First-principles data

[r2SCAN] monoclinic In2AlN2 (P2_1): heat of formation = -0.64 eV per atom
[r2SCAN] monoclinic LiIn2Si2N5 (P2_1): heat of formation = -0.81 eV per atom